Computed values

r2SCAN shifted to the HSE06 gap gives Ba₄MnGa₂S₆F₄ (Cmce) a refractive index along the a axis at 589 nm of 2.06, an index of refraction along b at a wavelength of 589 nm of 2.12 and a RI at 589 nm (along c) of 2.08.
r2SCAN+rVV10 shifted to the HSE06 gap gives Fr₂HgPo₂ (C2/m) a refractive index n for 589 nm light polarised at 23° to the c axis of 2.42, an index of refraction along b at a wavelength of 589 nm of 2.62 and a n(589 nm) at 40° from the a axis of 3.54.
r2SCAN shifted to the HSE06 gap gives SrTi₄(AsO₄)₆ (R-3) a RI at 589 nm (polarization ⊥ c) of 1.90 and a RI at 589 nm (along c) of 1.91.
r2SCAN+rVV10 shifted to the HSE06 gap predicts that Rb₆Au₂Br₃Cl (C2/m) has a refractive index n for 589 nm light polarised at 36° to the c axis of 1.84, a n(589 nm) at 50° from the a axis of 1.85 and an index of refraction along b at a wavelength of 589 nm of 1.87.
r2SCAN shifted to the HSE06 gap predicts that Na₂RhO₂F (P-3m1) has a RI at 589 nm (polarization ⊥ c) of 2.19 and a RI at 589 nm (along c) of 1.87.
r2SCAN shifted to the HSE06 gap predicts that KAlSn2F8 (P-1) has a 589 nm refractive index along an indicatrix axis inclined at 26° to b of 1.60, a n(589 nm) at 10° from the a axis of 1.64 and a refractive index n for 589 nm light polarised at 36° to the c axis of 1.65.
r2SCAN+rVV10 shifted to the HSE06 gap predicts that Tl2H2Te (R-3m) has a RI at 589 nm (polarization ⊥ c) of 3.96 and a RI at 589 nm (along c) of 3.72.
r2SCAN+rVV10 shifted to the HSE06 gap predicts that BaCaI₄ (P2/m) has a n(589 nm) nearly ⊥ bc of 1.93, an index of refraction along b at a wavelength of 589 nm of 1.96 and a refractive index n for 589 nm light polarised at 5° to the c axis of 1.97.
r2SCAN+rVV10 shifted to the HSE06 gap gives C₁₆H₂₃N₃O₅ (P1) a n(589 nm) at 51° from the a axis of 1.56, a 589 nm refractive index along an indicatrix axis inclined at 40° to b of 1.75 and a refractive index n for 589 nm light polarised at 38° to the c axis of 2.02.
r2SCAN+rVV10 shifted to the HSE06 gap gives Ba2InSbO (P21/m) a refractive index n for 589 nm light polarised at 47° to the c axis of 2.87, a n(589 nm) at 32° from the a axis of 3.38 and an index of refraction along b at a wavelength of 589 nm of 3.83.
r2SCAN+rVV10 shifted to the HSE06 gap predicts that BaBe₂Cl₆ (C2/c) has a n(589 nm) at 28° from the a axis of 1.70, a refractive index n for 589 nm light polarised at 20° to the c axis of 1.71 and an index of refraction along b at a wavelength of 589 nm of 1.72.
r2SCAN+rVV10 shifted to the HSE06 gap predicts that C12H14N8S2 (C2/c) has a refractive index at 589 nm normal to the bc plane of 1.72, an index of refraction along b at a wavelength of 589 nm of 1.89 and a RI at 589 nm (along c) of 1.89.
r2SCAN+rVV10 shifted to the HSE06 gap gives Ag₃CuCl₄ (I-42m) a RI at 589 nm (polarization ⊥ c) of 2.24 and a RI at 589 nm (along c) of 2.10.
r2SCAN+U shifted to the HSE06 gap gives Li3CrO4 (Pc) a refractive index along the a axis at 589 nm of 1.94, an index of refraction along b at a wavelength of 589 nm of 1.95 and a refractive index at 589 nm normal to the ab plane of 1.96.
r2SCAN+rVV10 shifted to the HSE06 gap gives K₃LiPa₂S₆ (C2/m) a refractive index at 589 nm normal to the ab plane of 2.14, an index of refraction along b at a wavelength of 589 nm of 2.28 and a refractive index along the a axis at 589 nm of 2.28.
r2SCAN+U shifted to the HSE06 gap gives SrCoNpO₅ (C2/c) a refractive index n for 589 nm light polarised at 13° to the c axis of 2.10, an index of refraction along b at a wavelength of 589 nm of 2.20 and a n(589 nm) at 37° from the a axis of 2.22.
r2SCAN+U shifted to the HSE06 gap predicts that Na₃MnRh₃O₈ (R-3m) has a RI at 589 nm (polarization ⊥ c) of 2.65 and a RI at 589 nm (along c) of 2.12.
r2SCAN shifted to the HSE06 gap predicts that NaTlMgF6 (P42nm) has a RI at 589 nm (polarization ⊥ c) of 1.49 and a RI at 589 nm (along c) of 1.52.
r2SCAN+rVV10 shifted to the HSE06 gap predicts that C₇H₉ClO₃ (P2₁) has an index of refraction along b at a wavelength of 589 nm of 1.65, a n(589 nm) at 31° from the a axis of 1.66 and a refractive index n for 589 nm light polarised at 27° to the c axis of 1.80.
r2SCAN+U shifted to the HSE06 gap gives Cu3Ni(OH)6Cl2 (R-3m) a RI at 589 nm (polarization ⊥ c) of 1.87 and a RI at 589 nm (along c) of 1.78.
r2SCAN shifted to the HSE06 gap predicts that Gd₂Si₂O₇ (gadolinium disilicate) (P4₁2₁2) has a RI at 589 nm (polarization ⊥ c) of 1.79 and a RI at 589 nm (along c) of 1.77.
r2SCAN+rVV10 shifted to the HSE06 gap gives Rb₂PmYSe₄ (P2/m) a refractive index at 589 nm normal to the ab plane of 2.31, an index of refraction along b at a wavelength of 589 nm of 2.47 and a refractive index along the a axis at 589 nm of 2.47.
r2SCAN+U+rVV10 shifted to the HSE06 gap predicts that HgCoCl₄ (P-42c) has a RI at 589 nm (polarization ⊥ c) of 1.91 and a RI at 589 nm (along c) of 1.93.
r2SCAN+rVV10 shifted to the HSE06 gap predicts that C₁₂H₁₄N₄O₄Zn (C2/c) has a n(589 nm) at 19° from the a axis of 1.56, an index of refraction along b at a wavelength of 589 nm of 1.66 and a refractive index n for 589 nm light polarised at 22° to the c axis of 1.73.